ωB97M-V//ωB97X-D3(BJ) predicts that the gas-phase reaction Hf(CH3O)3Cp + Si(OH)2(OSiH3)2 → Hf(OSi(OH)(OSiH3)2)(CH3O)2Cp + CH3OH (second reactant: a molecular model of a geminal silanol; surface modeled: silica) (remark: not checked against measurements; the saddle lies below the separated products) has an enthalpy of the singlet transition state relative to the separated reactants at 298 K of -55.1 kJ/mol.
HSE06 (relaxed in HSE06) gives two H trapped at one O vacancy in amorphous Ga–Zn–O with an Ga:Zn cation ratio of 1:5 (mean over sites) (remark: a learned potential made the glass; not checked against measurements) a minimum one-step diffusion barrier for H hopping between metal neighbors in the 0 charge state of 0.69 eV, a lowest single-step barrier from two metal-bound H atoms to one metal-bound H and a hydroxyl in charge state 0 of 1.96 eV and a lowest single-step E<sub>a</sub> (2 M–H → H<sub>2</sub>, q = 0) of 1.88 eV.